We ran r²SCAN on an O atom (bonded to 2 Ga and 1 Zn; 2.46 Å from the defect) at an O vacancy holding one H (charge -1; as H on metal; the missing O was bonded to 2 In and 1 Ga; nearest metals In at 1.4 Å, In at 2.1 Å, Ga at 2.7 Å, Ga at 3.2 Å and Zn at 3.2 Å) in low-density a-InGaZnO4 model with ρ = 5.53 g·cm⁻³ (remark: such values missed their lab check; a learned potential made the glass; it may ionize in a larger cell; metals trap two of the electrons, and in HSE06 such forms are almost never as stable as charge +1) and found that its oxygen-17 quadrupolar coupling C_Q is -3.93 MHz and its electric field gradient asymmetry parameter is 0.79.